ZB indium phosphide, P(In)–P(In) pair, charge +2, Cs symmetry, local vibrational mode: the 2nd highest of 12 found about its light atoms, shared by the defect's P and P by r²SCAN (remark: the defect has a further local mode, which wasn't calculated; further local modes may be missing; may depend on the cell's size and k-points) → kinetic-energy share of the mode on the defect's P lying closer to its nearest P neighbour 0.40, kinetic-energy fraction of the mode carried by the higher-contributing of 2 P atoms 2.25 Å from the defect's P 0.17, mode kinetic-energy fraction on the defect's P with the larger nearest P-P separation 0.14, mode localisation by kinetic energy fraction on the more weakly participating of 2 P neighbours 2.25 Å from the defect's P 0.09, kinetic-energy fraction of the mode carried by the higher-contributing of 2 P atoms 2.28 Å from the defect's P 0.03, mode localisation by kinetic energy fraction on the more weakly participating of 2 P neighbours 2.28 Å from the defect's P 0.03
hexagonal gallium nitride, Ga(i)–P(N) pair, charge +3, Cs symmetry, local vibrational mode: the 2nd highest of 3, in a phonon gap by r²SCAN → fractional contribution of the defect's phosphorus atom to the kinetic energy of the mode 0.67, fraction of the mode's kinetic energy on a Ga atom 2.25 Å from the defect's P atom 0.08, kinetic energy fraction of the mode localized on a N atom near the defect 0.06, fraction of the mode's kinetic energy on a Ga atom 2.42 Å from the defect's P atom 0.03, kinetic energy fraction of the mode localized on the larger contributor of the 2 Ga neighbors at 2.28 Å from the defect P 0.03, fraction of the mode's kinetic energy on a Ga atom 2.28 Å from the defect's P atom (smaller fraction of 2 such atoms) 0.02
cubic gallium arsenide, V(As)–B(Ga) pair, charge +3, C3v symmetry, local vibrational mode: the 2nd highest of 2 by r²SCAN → fractional contribution of the defect's boron atom to the kinetic energy of the mode 0.92, angular deviation from ⟨111⟩ of the motion of the boron atom in the defect 0 °
alpha-quartz GeO2 in P3121, Al on Ge's site next to P on Ge's site, charge 0, C1 symmetry, local vibrational mode: the 6th highest of 12, in a phonon gap by r²SCAN → fractional contribution of the defect's phosphorus atom to the kinetic energy of the mode 0.27, fractional contribution to the kinetic energy of the mode from one oxygen atom located 1.56 Å from the defect phosphorus 0.22, fraction of the mode's kinetic energy on an O atom 1.55 Å from the defect's P (larger fraction of 2 such atoms) 0.20, fractional contribution to the kinetic energy of the mode from one oxygen atom located 1.50 Å from the defect phosphorus 0.07, fractional contribution to the mode's kinetic energy from the smaller contributor of 2 oxygen atoms 1.55 Å from the defect's phosphorus 0.05, normalised kinetic energy distribution (KED) weight of the Ge atom contributing more to the mode out of 2 nearby 0.04
3C-silicon carbide, H(i)–V(Si) pair, 3C polytype, charge -1, C3v symmetry, local vibrational mode: the 2nd highest of 2, a bend or wag of H across its bond to C, 2-fold degenerate by r²SCAN → fractional contribution of the defect's hydrogen atom to the kinetic energy of the mode 0.71, fraction of the mode's kinetic energy on a C atom 1.10 Å from the defect's H atom 0.23
bixbyite yttria, N(O) center, charge +4, C1 symmetry, local vibrational mode: the highest of 3 by r²SCAN → fractional contribution of the defect's nitrogen atom to the kinetic energy of the mode 0.59, fractional contribution to the kinetic energy of the mode from one oxygen atom located 1.36 Å from the defect nitrogen 0.23, fractional contribution to the kinetic energy of the mode from one oxygen atom located 1.37 Å from the defect nitrogen 0.17, angular deviation from ⟨111⟩ of the motion of the nitrogen atom in the defect 18 °